formula  symmetry  system  method  remark  result  lab value
triclinic In₁₇Mo₂O₃₆SbTc  P1, No. 1  -  r²SCAN  -  B0 160 GPa  -
orthorhombic mercury(II) tungstate (HgWO₄)  Pca2₁, No. 29  -  HSE  -  calculated band gap Eg 3.7 eV  -
monoclinic CoHfLa₂O₆  P2₁/c, No. 14  neutral vacant O site (Va_{O})  r²SCAN+U+rVV10  -  vacancy-induced change in total magnetic moment 0.00 μ_B  -
Magnéli phase tetravanadium heptoxide  -  -  HSE  -  calculated band gap Eg 2.1 eV  band gap 0.15 eV
hexagonal Cu₇GaNi₄  P6₃, No. 173  (0001) face  r²SCAN  on the NiCuGa side of (0001), next to Ni  H₂ dissociation barrier relative to the adsorbed molecule at the r2SCAN level 0.19 eV; r2SCAN transition-state energy for H₂ dissociation -0.18 eV  -
orthorhombic F₄InLi  Pbcn, No. 60  -  HSE  -  calculated band gap Eg 6.7 eV  -
hexagonal Au₃BaPt₂  P6/mmm, No. 191  (21-30) face  r²SCAN  -  work function Φ 3.9 eV  -
cubic BaMoO₃  -  neutral vacant O site (Va_{O})  r²SCAN  -  vacancy-induced change in total magnetic moment 0.00 μ_B  -
orthorhombic LiN₃Si₂  Cmc2₁, No. 36  -  DFT-LDA  -  E_form -1.5 eV atom⁻¹  -
tetragonal magnesium dichloride (MgCl₂)  P4₂/mnm, No. 136  -  r²SCAN  -  net magnetization 0.0 Bohr magnetons per atom  -
monoclinic BBaLa₂₃O₄₈V₇  Pm, No. 6  -  HSE  the magnetic order is undecided  net magnetization 0.2 Bohr magnetons per atom  -
rhombohedral AlAsGaSb  R3m, No. 160  -  r²SCAN+rVV10  -  volumetric mass density 4.72 g/cm³; ΔE vs. competing phases 104 meV/atom; cohesive energy Ec 3.46 eV atom⁻¹  -
half-Heusler IrSbZr  -  -  HSE  -  mean atomic volume 21 A^3/atom  -
hexagonal barium hexagallate (BaGa₁₂O₁₉)  P6₃mc, No. 186  (10-10) face  r²SCAN  -  E_surf 1.7 J/m2  -
Hf3TaWSi3N  P-31m  (2-1-11) surface  GGA-PBEsol  -  E_surf 2.6 J/m2  -
LuBiO4  Cmmm  -  r²SCAN+rVV10  -  modulus of elasticity in shear 72 GPa; Young's modulus 189 GPa  -